DFT results

Compound & Case & Method & Remark & Result \\
\hline
a-InGaZnO4 model prepared by cooling at 270 K/ps & In atom (bonded to 6 O; 3.75 Å from the defect) at an O vacancy (charge 0; the missing O was bonded to 2 In and 1 Ga; nearest metals In at 1.7 Å, In at 2.1 Å, Ga at 2.4 Å, Ga at 3.1 Å and Ga at 3.4 Å) & HSE06 on r²SCAN geometries & such values missed their lab check, which had only other elements; a learned potential made the glass; the structure isn't a minimum in HSE06 & quadrupole coupling C_Q of ¹¹⁵In 118 MHz \\
In2O3 (amorphous) & In atom (bonded to 6 O; 3.69 Å from the defect) at interstitial H (charge -1; as a hydroxyl; nearest metals In at 2.7 Å, In at 2.9 Å, In at 2.9 Å, In at 3.0 Å and In at 3.2 Å) & r2SCAN & such values missed their lab check, which had only other elements; a learned potential made the glass; the structure isn't a minimum in HSE06; it may ionize in a larger cell; metals trap two of the electrons, and in HSE06 such forms are almost never as stable as charge +1; includes a lasting rearrangement of the glass & quadrupole coupling C_Q of ¹¹⁵In 311 MHz; field-gradient asymmetry η 0.44 \\
amorphous indium-gallium oxide (3:1 In:Ga) & In atom (bonded to 5 O and 1 H; to 6 O without the defect; 1.95 Å from the defect) at an O vacancy holding two H (charge 0; as two H on metals; the missing O was bonded to 2 In and 2 Ga; nearest metals Ga at 2.1 Å, In at 2.1 Å, Ga at 2.2 Å, In at 2.5 Å and Ga at 3.3 Å) & r2SCAN & such values missed their lab check, which had only other elements; a learned potential made the glass & quadrupole coupling C_Q of ¹¹⁵In -204 MHz; field-gradient asymmetry η 0.30 \\
amorphous indium-zinc oxide (5:1 In:Zn) & In atom (bonded to 6 O; 2.85 Å from the defect) at interstitial H (charge +1; as a hydroxyl; nearest metals In at 2.5 Å, In at 2.7 Å, In at 2.8 Å, In at 2.8 Å and In at 2.9 Å) & HSE06 on r²SCAN geometries & such values missed their lab check, which had only other elements; a learned potential made the glass & quadrupole coupling C_Q of ¹¹⁵In -231 MHz \\